Simulation summary

* In3PAsSb in Imm2, (010) surface, 6.5 Å film: PW91 valence band maximum below the vacuum level 4.70 eV